According to r²SCAN with HSE06 band edges, a Mo-on-Mg substitution in MgZnO$_{2}$ (space group Pmc2$_{1}$, No. 26) (alloy with an ordered atomic arrangement) (remark: an unsure finite-size correction) has a ZPL position for electron capture by a center of charge +3 of 2.55 eV, a d$_{FC}$ (electron capture, initial charge state +3) of 0.96 eV, a mean energy of the phonons coupled to electron capture by a center of charge +3 of 78 meV, a lower-bound estimate of the Huang–Rhys parameter S for electron trapping in charge state +3 of 12.3, a classical NMP barrier (e⁻ capture, initial charge state +3) of 0.65 eV and a spectral width of the emission at room temperature (e⁻ capture, initial q = +3) of 0.68 eV.

At the r²SCAN ΔSCF on r²SCAN+rVV10 geometries level, a surface O atom (bonded to H and 2 Al, and to Zr of the adsorbate; donating an H bond to O; 1.2 Å below the adsorbate-free surface's top heavy atom) beside intact adsorbed Zr(NEtMe)4 on amorphous Al$_{2}$O$_{3}$ with a surface OH density of 7.2 nm⁻² (surface coverage 0.45 nm⁻²) (remark: its lab check passed, but had no case like this; one small patch, and a learned potential made the glass; the surface is metastable, as it has a lower form; at best metastable, as a reacted form is lower; a bond of the surface opens) shows an E$_{B}$(O 1s) (adsorbate-free surface E$_{vac}$ = 0, calibrated to one experimental line) of 537.24 eV, an O 1s binding energy shift relative to the substrate peak of 1.21 eV, an initial-state O 1s chemical shift referenced to the substrate signal of 1.10 eV and an O 1s XPS shift due to final-state effects, measured from the substrate's own peak of 0.11 eV.

According to PBEsol on HSE06 geometries, a Si dangling bond (backed by two Si and one O) (charge +1; 1.0 Å into the Si from the Si/SiO2 interface at the channel's upper face; nearest its centre are Si at 0.0 Å, O at 1.6 Å and Si at 2.3 Å) in a stack of HfO$_{2}$ on SiO$_{2}$/Si(001) (remark: atoms' shifts narrowly missed their lab check; one small model of the interface) has a defect-induced Si 2p BE shift in the initial-state approximation (one atom, 0.0 Å from the defect center) of 1.49 eV, a defect-induced O 1s BE shift in the initial-state approximation (one atom, 1.6 Å from the defect center) of 0.85 eV, an initial-state contribution to the defect-induced Si 2p binding-energy shift ΔE$_{B}$, averaged over 2 atoms at a distance of 2.3 Å from the defect center of 0.71 eV, a defect-induced Si 2p BE shift in the initial-state approximation (one atom, 3.1 Å from the defect center) of 0.38 eV, a defect-induced Si 2p BE shift in the initial-state approximation (one atom, 3.2 Å from the defect center) of 0.50 eV and a defect-induced O 1s BE shift in the initial-state approximation (one atom, 3.3 Å from the defect center) of 0.28 eV.

According to r2SCAN meta-GGA, an O3≡Si• dangling bond near the SiO$_{2}$/Si(001) interface (3.1 Å into the amorphous SiO2 from interface 1, total charge 0, reaction: Si-F + H2O → Si-OH + HF) (remark: one path at one site in one model; not checked against measurements) has an initial-state energy E$_{IS}$ referenced to the isolated neutral passivated dangling bond and H$_{2}$O(g) of -0.36 eV, an energy of the activated complex (ref. charge-neutral passivated site alone and free H$_{2}$O) of 1.10 eV and a final-state energy minus the summed energies of the separate neutral passivated site and gas-phase H$_{2}$O molecule of 0.06 eV.

According to DD-PBE0 on HSE06 geometries, a Mg-on-Hf substitution complexed with a C-on-O substitution in monoclinic hafnium dioxide (space group P2$_{1}$/c, No. 14) (charge -1, spin 1/2, on the O site with 3 Hf at a mean 2.08 Å, about C1 symmetry, nucleus: O with 4 Hf at 2.11 to 2.28 Å, 2.54 Å from the atom with the most spin) (remark: this charge is never the stable one; the sign means little, as η is near 1) has an electric quadrupole interaction constant eQV_zz/h of O-17 of -1.08 MHz.

According to r²SCAN+rVV10, the reaction OH(surface) + HCl(g) → Cl(surface) + H2O(g) on Si(111) surface with every top-layer Si capped by one OH, after 0.9 OH per nm² are exchanged for Cl (A = 1.15 nm² per surface cell) (remark: this method missed its lab check on metals) has a mean reaction energy between zero coverage and this coverage of -0.20 eV.

According to LAK on r²SCAN geometries, an H that isn't a hydroxyl's at an O vacancy holding one H (charge 0; with one electron trapped on metals) in amorphous In-Zn mixed oxide with a molar In-to-Zn ratio of 5:1 (remark: not checked against measurements; a learned potential made the glass; such forms are almost never the stable ones; most sites may ionize in a larger cell; some sites ionize in HSE06; some sites have a separate and much higher structure than the next lower charge's) has an isotropic part of the hydrogen-1 hyperfine tensor averaged over 7 sites of 47 MHz, a lowest isotropic hyperfine constant of ¹H across 7 sites of 15 MHz, an A$_{iso}$(¹H) (maximum of 7 sites) of 80 MHz and a 1σ(A$_{iso}$) for ¹H over 7 sites of 26 MHz.

According to r²SCAN with half a core hole, an O atom (neighbours Ga at 1.87 Å (which has 4 O), Zn at 1.99 Å (5 O), Zn at 2.03 Å (4 O), In at 2.29 Å (5 O)) in amorphous InGaZnO$_{4}$ generated with a cooling rate of 270 K/ps (lower-energy rearrangement of defect-free quenched sample 8, with a broadening of 1 eV, photon energies calibrated to the peak measured for ZnO) (remark: not checked against measurements; a learned potential made the glass) has an O K-edge absorption cross section at the 1st of 3 peaks of 0.96 Mb, an O K-edge XANES peak height (absolute cross section, 2nd of 3 peaks) of 1.07 Mb and an O K-edge XAS peak height (absolute cross section, 3rd of 3 peaks) of 1.12 Mb.